Computed values

Hf2SnS4Se2 [#8] was studied in LDA (remark: doubtful), where its mean electron effective mass equals 0.67 electron masses.

Within HSE12, LiAlSiSe4 [I-4] (remark: doubtful) is found to have a mean electron effective mass of 0.44 electron masses.

LiTiNO [#59] was studied in HSE (remark: doubtful), where its mean electron effective mass equals 1.00 electron masses.

Within GGA-PBEsol, BaPb2SnTe4 [#123] is found to have a mean electron effective mass of 0.13 electron masses.